Simulation summary

a-InGaZnO4 model prepared by cooling at 270 K/ps, O atom (bonded to 1 In and 2 Ga; 3.22 Å from the defect) (the lower in shift of 2 such) at interstitial H (charge -1; as H on metal; nearest metals Zn at 1.7 Å, In at 1.9 Å, Ga at 2.9 Å, In at 3.1 Å and Ga at 3.5 Å) by r²SCAN (remark: not checked against measurements; a learned potential made the glass; usually not the lowest form at this charge; includes a lasting rearrangement of the glass; without the cell's charged background, about 0.2 eV higher per unit of positive charge; with the core hole its sign may differ) -> initial-state O 1s binding energy relative to the average for oxygen in the defect-free film 0.16 eV, initial-state chemical shift of the O 1s XPS binding energy from the same atom's defect-free value -0.21 eV